DFT results

[r2SCAN+rVV10] a free-standing (011) film of 8 cation layers cut from monoclinic (P21/c) Hf0.5Zr0.5O2, Hf and Zr in alternate planes, with 3 × (O replaced by 2 F) on each face per 38 Å² cell (remark: not checked against measurements): mean d(M–O_3c) at the surface = 2.08 Å, average Bader charge of 3-fold coordinated surface O = -1.30 e